DFT results

| Compound | System | Theory | Smallest cobalt–oxygen internuclear separation (central atom to ligand) [Å] | Longest centre–ligand distance r<sub>max</sub>(Co–O) [Å] | Minimum O-Co-O angle [°] | Maximum bond angle θ(O-Co-O) [°] |
|---|---|---|---|---|---|---|
| gaseous Co(OAc)3⁻ | quartet, anion of: tris(acetato)cobalt | ωB97X-D3(BJ) | 2.156 | 2.162 | 61 | 161 |